{"formula": "strontium niobium oxide (Sr₃Nb₂O₇)", "sg": "I4/mmm", "xc": "r²SCAN+rVV10, from the Fermi surface", "mean plasma frequency [eV]": 3.51}
{"formula": "PdH", "sg": "P3m1", "xc": "r²SCAN, from the Fermi surface", "mean plasma frequency [eV]": 6.59}
{"formula": "Ca-Pd-In compound Ca₂Pd₂In", "sg": "C2/c", "xc": "r²SCAN+rVV10, from the Fermi surface", "mean plasma frequency [eV]": 2.89}
{"formula": "Y-Zn compound Y₃Zn₁₁", "sg": "Immm", "xc": "r²SCAN, from the Fermi surface", "mean plasma frequency [eV]": 4.16}
{"formula": "lutetium zirconium antimonide (Lu₂ZrSb₂)", "sg": "P4/nmm", "xc": "PBEsol, from the Fermi surface", "mean plasma frequency [eV]": 2.75}
{"formula": "zirconium nickel silicide (Zr₄NiSi)", "sg": "P4/mcc", "xc": "r²SCAN, from the Fermi surface", "mean plasma frequency [eV]": 2.66}
{"formula": "lanthanum copper silicide (LaCu₂Si₂)", "sg": "I4/mmm", "xc": "r²SCAN, from the Fermi surface", "mean plasma frequency [eV]": 4.98}
{"formula": "titanium boride (TiB₁₂)", "sg": "Fm3̄m", "xc": "r²SCAN, from the Fermi surface", "mean plasma frequency [eV]": 5.70}